Simulation summary

crystal, space group, system, method, remark, result
Sc2In3AlN6, Cm, "neutral Al-on-In antisite (site 2 of 3), 24-atom cell", r²SCAN, -, mean radial displacement of the defect's first coordination shell (positive outward) -0.102 Å; maximum host-atom displacement 0.490 Å
WSi, -, "(101)-oriented slab, ~11 Å thick, outermost Si replaced by Al", HSE, -, electronic DOS in a window of about ±0.2 eV centered on the Fermi energy 0.353 states/eV per atom
SrZn3Ga2, P6/mmm, "neutral Zn vacancy, 36-atom cell", HSE, -, electronic DOS in a window of about ±0.4 eV centered on the Fermi energy 0.281 states/eV per atom
Co9ThSi2, "I4_1/amd, no. 141", "substitutional Al on the Co site (10-fold site), 1/18 substitution", HSEsol, -, electronic DOS in a window of about ±0.4 eV centered on the Fermi energy 0.355 states/eV per atom; degree of spin polarisation around EF 0.64 %; total magnetic moment per cell 25.79 Bohr magnetons; maximum local spin moment 1.797 Bohr magnetons
Ga2MgCa, "Fm-3m, no. 225", "(110)-oriented surface, film thickness 7.3 Å", LDA, -, theoretical VBM–CBM gap 0.00 eV
CdMgZn2S3Se, "Pm, no. 6", -, PET-OMat-S (machine-learned potential), -, transverse elastic wave velocity in the polycrystal 2.438 km s⁻¹; θD^el 285.1 K
Pd6BaSi4, "P-6m2, no. 187", -, GGA-PBEsol, -, electronic DOS in a window of about ±0.4 eV centered on the Fermi energy 0.418 states/eV per atom
MnMg2Se3, "Imm2, no. 44", "(100)-oriented surface, film thickness 6.3 Å", HSE, not the ground state, theoretical VBM–CBM gap 2.89 eV
Cu3Pd3Cr, "P6_3/m, no. 176", -, PET-OMat-S (machine-learned potential), not the ground state; without LO-TO splitting, top zone-centre optical mode 226 cm⁻¹
TiZr4HfN6, "P3m1, no. 156", "substitutional Sn on the Zr site (site 1 of 4), 1/16 substitution", GGA-PBEsol, -, substitution energy 6.40 eV
tungsten diarsenide (WAs2), "C2/m, no. 12", "(010)-oriented surface, film thickness 4.9 Å", r²SCAN, -, electronic DOS in a window of about ±0.2 eV centered on the Fermi energy 0.434 states/eV per atom
InCaSrN, "Cmcm, no. 63", "(001)-oriented surface, film thickness 9.9 Å", GGA-PBEsol, -, surface formation energy 0.66 J/m2
GaPt2Mg, "I4/mmm, no. 139", "neutral Ga monovacancy, relative to the pure elements, supercell of 32 atoms", r²SCAN, -, E_form 1.16 eV
Nb2SC MAX phase, P63/mmc, "neutral N interstitial, 32-atom cell", rSCAN, -, electronic DOS in a window of about ±0.4 eV centered on the Fermi energy 0.430 states/eV per atom
hafnium monosilicide (HfSi), "C2/c, no. 15", -, AM05, -, electronic DOS in a window of about ±0.4 eV centered on the Fermi energy 0.309 states/eV per atom
In2Ga2AsSb3, Amm2, -, GGA-PBEsol, -, compression modulus 49 GPa
InLaF6, "Fm-3m, no. 225", "substitutional Cl on the F site, 1/24 substitution", GGA-PBEsol, -, substitution energy 2.20 eV
VMoO5, P4/n, "Cr substituting for V, 1 in 4", r2SCAN+rVV10, "doubtful: the run may have ended in a false, metastable or unconverged electronic or spin state", mean distance between the dopant and the closest atom 1.649 Å
BaSr4Ca4, I4/mmm, "neutral N interstitial, 27-atom cell", MS-B86bl, -, electronic DOS in a window of about ±0.4 eV centered on the Fermi energy 1.083 states/eV per atom
PoHgSe2, "C2/m, no. 12", "ultrathin sheet, thickness 1 layer", rVV10, -, electron affinity (EA) 4.06 eV
SrPtAl2Si, I4mm, "neutral Sr interstitial, 25-atom cell, from the pure elements", HSE, doubtful: it includes the strain energy of another functional's geometry, E_form 5.17 eV
Pb5STe4, "C2/m, no. 12", -, r2SCAN+rVV10, -, heat of formation -0.52 eV per atom
AuNiBi2, P-3m1, "(10-10) surface, 7.5 Å film", vdW-DF3-opt1, doubtful: it includes the strain energy of another functional's geometry, surface formation energy 0.71 J/m2
Cu2GeS3, Cmc21, -, GGA-PBEsol, -, CBM effective mass 0.08 m₀
Zn3S2Se, "P31m, no. 157", "(10-10)-oriented surface, film thickness 17.3 Å", LDA, -, theoretical minimum vertical band gap 1.821 eV
Ru2Ni, Cmcm, "(001) surface, 8.4 Å film", HSE, -, work function 5.10 eV
NaCl-type plutonium monoantimonide, -, "(001)-oriented surface, film thickness 9.2 Å", PBEsol+SOC, -, work function 3.89 eV
Mo3Ta4, "C2/m, no. 12", -, SevenNet-l3i5 (machine-learned potential), -, minimum optical phonon frequency ω_min at the Γ point (imaginary modes negative) 76.65 cm⁻¹
K2Se5, C2/m, "neutral K vacancy, 28-atom cell", HSE, -, theoretical largest gap near EF 1.453 eV; theoretical electronic gap between occupied and empty levels 0.000 eV
Ti2CGe, "R-3m, no. 166", "neutral C self-interstitial, relative to the pure elements, supercell of 28 atoms", PET-OMAD-S (machine-learned potential), -, E_form 1.48 eV
TlNaK2I4, "P2/m, no. 10", "substitutional Te on the I site (next to 3 K, 2 Na and 1 Tl), 1/16 substitution", HSE, -, "a-axis lattice constant 8.548 Å; lattice constant b 4.931 Å; c 8.529 Å; ⟨dNN⟩ (dopant site, 6-fold coordination) 3.431 Å; atomic volume change ΔΩ/Ω0 -0.742 %"
ZrAl2PbO6, "P-3m1, no. 164", -, r²SCAN, -, theoretical VBM–CBM gap 1.02 eV